- (010)-oriented TaW3Mo4 surface (space group Immm), 6.7 Å film: HISS work function Φ 4.84 eV
- (11-20)-oriented LaCo2 surface (space group P6/mmm), 5.8 Å film: DFT-PBEsol work function Φ 3.33 eV
- RuIr (space group P-3m1), (10-10) surface, 7.0 Å film: WC work function Φ 5.24 eV
- (10-10)-oriented BaY2S3 surface (space group P-3m1), 10.3 Å film: DFT-r2SCAN work function Φ 3.58 eV
- Ca2Ni2Ge, (100)-oriented film, about 9 Å thick (on the ordered crystal's own axes), with Ba for the outermost Ca: DFT-HSE06 work function Φ 1.92 eV
- (110)-oriented Hf5In surface (space group P4/mmm), 8.8 Å film: DFT-r2SCAN work function Φ 3.92 eV
- (100)-oriented Ni2AuGa surface (space group Pmma), 8.9 Å film: DFT-r2SCAN work function Φ 4.36 eV
- (010)-oriented MnFe3Co2 surface (space group Cmmm), 6.0 Å film: DFT-PBEsol work function Φ 4.95 eV
- (001)-oriented Zr2NiGe2 surface (space group C2/m), 8.5 Å film: DFT-r2SCAN work function Φ 3.68 eV
- (100)-oriented Pb2FeTaO6 surface (space group I4/m), 8.4 Å film: DFT-PBEsol (remark: not the ground state) work function Φ 4.87 eV
- MnIr2Al3 (space group P4/mmm), (110) surface, 8.3 Å film: DFT-r2SCAN work function Φ 4.84 eV
- RhSn2, (101)-oriented film, about 11 Å thick, with Ge for the outermost Sn: MS-PBEl work function Φ 4.41 eV
- TiNb7 (space group I4/mmm), (100) surface, 4.6 Å film: r2SCAN+SOC work function Φ 4.44 eV
- Ta4Nb5Rh (space group P4/mmm), (101) surface, 9.6 Å film: DFT-r2SCAN work function Φ 3.62 eV
- (110)-oriented AuCu4 surface (space group I4/mmm), 7.7 Å film: DFT-r2SCAN work function Φ 4.78 eV
- (11-20)-oriented Zr3MoAl2N2 surface (space group P3m1), 7.9 Å film: DFT (LDA) work function Φ 3.50 eV